Simulation summary

WRuO4 (1 0 0) surface (space group Cmmm), 10.1 Å film | PBEsol | mean distance to the nearest neighbour 1.922 Å | distance between the film's outermost nuclei 9.759 Å | shortest distance between two atoms 1.802 Å
Rh, (0001) film, about 11 Å thick, with Co for the outermost Rh | PBEsol | mean distance to the nearest neighbour 2.539 Å | height between the outermost atoms 8.305 Å | distance from a replaced site to the nearest atom of the rest of the film 2.501 Å
CoNi4Al5 (1 1 0) surface (space group P4/mmm), 8.0 Å film | PBEsol | mean distance to the nearest neighbour 2.419 Å | distance between the film's outermost nuclei 6.264 Å | shortest distance between two atoms 2.363 Å
lithium osmate (LiOsO3) (space group R-3c), (11-20) slab, 10.2 Å film | PBEsol | mean distance to the nearest neighbour 1.867 Å | distance between the film's outermost nuclei 10.10 Å | shortest distance between two atoms 1.751 Å
B2 CoFe (space group Pm-3m), (110) surface, 5.9 Å film | PBEsol | mean distance to the nearest neighbour 2.390 Å | distance between the film's outermost nuclei 3.983 Å | shortest distance between two atoms 2.352 Å
Ruddlesden-Popper Ba2ZrS4 (1 0 0) surface, 9.9 Å film | PBEsol | mean distance to the nearest neighbour 2.649 Å | distance between the film's outermost nuclei 7.844 Å | shortest distance between two atoms 2.384 Å
TaSiAs (1 0 0) surface (space group P4/nmm), 8.7 Å film | PBEsol | mean distance to the nearest neighbour 2.565 Å | distance between the film's outermost nuclei 7.012 Å | shortest distance between two atoms 2.453 Å
delta′-LiAl3 (1 1 1) surface (space group Pm-3m), 20.9 Å film | PBE | mean distance to the nearest neighbour 2.826 Å | distance between the film's outermost nuclei 19.00 Å | shortest distance between two atoms 2.806 Å